Calculations on GaPt$_{2}$Sc [No. 225] with DFT (PBEsol) (remark: without LO-TO splitting) yield a highest zone-center phonon of 247 cm-1.

With DFT (PBEsol), we obtain for rock-salt NbC [No. 225] (uniaxially strained by -1.2% along [110]) (remark: without LO-TO splitting) a highest zone-center phonon of 555 cm-1. In experiments on unstrained NbC (Fm-3m), the zone-centre TO phonon is 17 THz (zone-centre optical mode, TO and LO not distinguished).